At the BEEF-vdW level, Ge incorporated on the Sb sublattice (site 1 of 3) in BiSb3S6 [P2_1/m, monoclinic] (1 in 12) (remark: doubtful: it includes the strain energy of another functional's geometry) shows a substitutional energy of 0.6 eV.
According to BEEF-vdW, Te incorporated on the Sb sublattice (site 3 of 4) in ordered GaAs0.375Sb0.625 [Amm2, orthorhombic] (1 in 10) (remark: doubtful) has a substitutional energy of 0.0 eV.
According to MS0, Pt substituting for Si (site 1 of 2) in SiO2 [P-1] (1 in 12) (remark: doubtful: it includes the strain energy of another functional's geometry) has a substitutional energy of 10.5 eV.
According to r²SCAN+SOC, Zr substituting for Ta (next to 10 Co and 2 Rh) in Ta3RhCo8 [P2/m] (1 in 6) (remark: doubtful: it includes the strain energy of another functional's geometry) has a substitutional energy of 0.3 eV.
At the DFT (PBEsol) level, Ru incorporated on the Fe sublattice in europium iron silicide (EuFe2Si2) [I4/mmm, tetragonal] (1 in 10) (remark: doubtful) shows a substitutional energy of -0.4 eV.
At the r2SCAN meta-GGA level, Ti incorporated on the Pt sublattice in L12-ordered PtFe3 (1 in 8) (remark: doubtful) shows a substitutional energy of 1.1 eV.
At the r²SCAN+D3(BJ)+SOC level, In substituting for Ga in Mg6ZnGa [Amm2] (1 in 8) (remark: doubtful: it includes the strain energy of another functional's geometry) shows a substitutional energy of -0.1 eV.
According to HSE06 hybrid DFT, V substituting for Nb (next to 6 Mo, 6 Nb and 2 W) in Nb5W2Mo5 [C2/m] (1 in 15) has a substitutional energy of 0.1 eV.
According to PET-OMat-S (machine-learned potential), Mo incorporated on the Hf sublattice (site 2 of 2) in hafnium zirconium tungsten carbide (Hf2Zr2WC5) [R3m, rhombohedral] (1 in 6) (remark: doubtful: the cells may differ in a second way, such as a distortion that only some of them made, so their differences needn't come from the stated change) has a substitutional energy of 2.0 eV.
According to SOGGA, Al incorporated on the In sublattice in 2H-InAs (1 in 18) (remark: doubtful: it includes the strain energy of another functional's geometry) has a substitutional energy of -0.3 eV.
At the r2SCAN meta-GGA level, Ag incorporated on the Sn sublattice in Ti-Sn compound Ti2Sn [P6_3/mmc, hexagonal] (1 in 12) (remark: doubtful) shows a substitutional energy of 1.6 eV.
According to DFT (PBEsol), W incorporated on the Zn sublattice in chalcopyrite ZnGeAs2 [I-42d, tetragonal] (1 in 8) has a substitutional energy of 3.0 eV.
According to DFT (PBEsol), Ga incorporated on the Si sublattice in V2Si2O7 [C2/m, monoclinic] (1 in 6) has a substitutional energy of 2.2 eV.
According to r2SCAN meta-GGA, Ag incorporated on the Rh sublattice (site 1 of 3) in ordered LaRh2Ge1.5Si0.5 [P-4m2, tetragonal] (1 in 16) has a substitutional energy of 1.7 eV.
At the vdW-DF2 level, Mg substituting for In (site 2 of 4) in In7P5As2 [I-4m2] (1 in 14) (remark: doubtful: it includes the strain energy of another functional's geometry) shows a substitutional energy of -0.6 eV.
At the DFT-LDA level, Cl incorporated on the Se sublattice (site 2 of 5) in Zn7Se5Te2 [R3m, rhombohedral] (1 in 15) (remark: doubtful: it includes the strain energy of another functional's geometry) shows a substitutional energy of 0.9 eV.
According to DFT (PBEsol), Ga incorporated on the Co sublattice in Mn-Co-Pt-Zn compound MnCoPtZn [F-43m, cubic] (1 in 8) has a substitutional energy of -0.2 eV.
At the PET-OMAD-S (machine-learned potential) level, P incorporated on the S sublattice (site 2 of 6) in SnMo3S6Se2 [P3m1, trigonal] (1 in 18) (remark: doubtful: it includes the strain energy of another functional's geometry) shows a substitutional energy of 1.4 eV.
At the r²SCAN+rVV10 level, Sb incorporated on the Ti sublattice in tialite (TiAl2O5) (1 in 6) shows a substitutional energy of 7.4 eV.
At the DFT (PBEsol) level, Ca incorporated on the Sr sublattice in Ba-Sr-Pd compound BaSr2Pd [Cmcm, orthorhombic] (1 in 12) shows a substitutional energy of 0.0 eV.
According to r2SCAN meta-GGA, Tl incorporated on the Ga sublattice in Mg-In-Ga compound MgIn9Ga2 [P4/mmm, tetragonal] (1 in 4) has a substitutional energy of -0.1 eV.
According to r2SCAN meta-GGA, Ag incorporated on the In sublattice in Y-Rh-In compound Y3Rh3In2 [P6_3/mcm, hexagonal] (1 in 8) has a substitutional energy of 0.9 eV.
At the HSE06 hybrid DFT level, B incorporated on the C sublattice (next to 2 Ta and 4 Ti) in titanium tantalum carbide (Ti5Ta3C4) [Cm, monoclinic] (1 in 8) (remark: doubtful: it includes the strain energy of another functional's geometry) shows a substitutional energy of 0.9 eV.
According to DFT (PBEsol), Au incorporated on the Pd sublattice in V-Pd compound V7Pd [I4/mmm, tetragonal] (1 in 4) has a substitutional energy of 0.4 eV.